DFT results

[r2SCAN+U] InAlCrF6 (C2): Vzz(In) = 3.25 ×10²¹ V/m², EFG asymmetry parameter η at the In site = 0.74, absolute value of eQV_zz/h at the indium nucleus = 60.7 MHz, highest zero-field quadrupole resonance frequency of the In nuclei = 9.65 MHz, Vzz(Al) = 0.60 ×10²¹ V/m², EFG asymmetry parameter η at the Al site = 0.35
[DFT (r2SCAN)] ThMgGe2 (I4/mmm, No. 139): Vzz(Th) = 15.3 ×10²¹ V/m², EFG asymmetry parameter η at the Th site = 0.00, absolute value of eQV_zz/h at the thorium nucleus = 1152 MHz, highest zero-field quadrupole resonance frequency of the Th nuclei = 346 MHz, Vzz(Mg) = -0.21 ×10²¹ V/m², EFG asymmetry parameter η at the Mg site = 0.00
[DFT (r2SCAN)] Ti2Rh5Al (Pbam): Vzz(Ti) = -0.72 ×10²¹ V/m², EFG asymmetry parameter η at the Ti site = 0.23, absolute value of eQV_zz/h at the titanium nucleus = 4.28 MHz, highest zero-field quadrupole resonance frequency of the Ti nuclei = 0.913 MHz, Vzz(Al) = 1.33 ×10²¹ V/m², EFG asymmetry parameter η at the Al site = 0.55
[r2SCAN+U] K2LaPuO4 (P2/m): Vzz(La) = 19.3 ×10²¹ V/m², EFG asymmetry parameter η at the La site = 0.08, absolute value of eQV_zz/h at the lanthanum nucleus = 96.1 MHz, highest zero-field quadrupole resonance frequency of the La nuclei = 20.6 MHz
[r2SCAN+U] MnFeTi(PO4)3 (R3c, No. 161): Vzz(Ti) = 0.191 ×10²¹ V/m², EFG asymmetry parameter η at the Ti site = 0.00, absolute value of eQV_zz/h at the titanium nucleus = 1.14 MHz, highest zero-field quadrupole resonance frequency of the Ti nuclei = 0.244 MHz, Vzz(P) = 1.83 ×10²¹ V/m², EFG asymmetry parameter η at the P site = 0.73
[DFT (r2SCAN)] TaRu3 (Pm-3m, No. 221): Vzz(Ta) = 0.00 ×10²¹ V/m², Vzz(Ru) = -0.16 ×10²¹ V/m², EFG asymmetry parameter η at the Ru site = 0.00, absolute value of eQV_zz/h at the ruthenium nucleus = 1.83 MHz, highest zero-field quadrupole resonance frequency of the Ru nuclei = 0.550 MHz
[DFT (r2SCAN)] BaAg2InSn (Imm2, No. 44): Vzz(Ba) = -5.12 ×10²¹ V/m², EFG asymmetry parameter η at the Ba site = 0.40, absolute value of eQV_zz/h at the barium nucleus = 29.2 MHz, highest zero-field quadrupole resonance frequency of the Ba nuclei = 15.0 MHz, Vzz(In) = -4.90 ×10²¹ V/m², EFG asymmetry parameter η at the In site = 0.25
[r2SCAN+rVV10] SrCaSn2As2 (P4mm, No. 99): Vzz(Sr) = 8.77 ×10²¹ V/m², EFG asymmetry parameter η at the Sr site = 0.00, absolute value of eQV_zz/h at the strontium nucleus = 64.7 MHz, highest zero-field quadrupole resonance frequency of the Sr nuclei = 10.8 MHz, Vzz(Ca) = 3.11 ×10²¹ V/m², EFG asymmetry parameter η at the Ca site = 0.00
[r2SCAN+rVV10] Bi4SnS7 (P2_1/m, No. 11): Vzz(Sn) = -8.63 ×10²¹ V/m², EFG asymmetry parameter η at the Sn site = 0.33
[r2SCAN+rVV10] Tl2InUS4 (P2/m): Vzz(In) = 5.27 ×10²¹ V/m², EFG asymmetry parameter η at the In site = 0.53, absolute value of eQV_zz/h at the indium nucleus = 98.3 MHz, highest zero-field quadrupole resonance frequency of the In nuclei = 16.0 MHz
[DFT (r2SCAN)] ThBeSn (P6_3/mmc, No. 194): Vzz(Th) = 7.75 ×10²¹ V/m², EFG asymmetry parameter η at the Th site = 0.00, absolute value of eQV_zz/h at the thorium nucleus = 583 MHz, highest zero-field quadrupole resonance frequency of the Th nuclei = 175 MHz, Vzz(Be) = -0.10 ×10²¹ V/m², EFG asymmetry parameter η at the Be site = 0.00
[DFT (r2SCAN)] RhCu2Zn5 (I4/mmm, No. 139): Vzz(Rh) = 0.26 ×10²¹ V/m², EFG asymmetry parameter η at the Rh site = 0.00, Vzz(Cu) = 1.65 ×10²¹ V/m², EFG asymmetry parameter η at the Cu site = 0.00, absolute value of eQV_zz/h at the copper nucleus = 8.76 MHz, highest zero-field quadrupole resonance frequency of the Cu nuclei = 4.38 MHz